crystal	case	method	remark	O 1s core ionization energy (relative to the vacuum level of the surface with no adsorbate, calibrated using one experimental peak) [eV]	O 1s binding energy shift relative to the substrate peak [eV]
hydroxylated α-Al2O3(0001), with 15.3 bridging OH per nm²	surface O atom (bonded to H and 2 Al, and to Hf of the adsorbate; donating 2 H bonds to O; level with the adsorbate-free surface's top heavy atom; O-Al 1.91 to 2.02 Å, O-adsorbate Hf 2.18 Å) beside the adsorbed product of the step O-H* + HfI4 → O-HfI3* + HI, coverage 0.73 per nm²	HSE06 ΔSCF on r2SCAN+rVV10 geometries	its lab check passed, but had no case like this; the product may have lower forms	536.23	2.07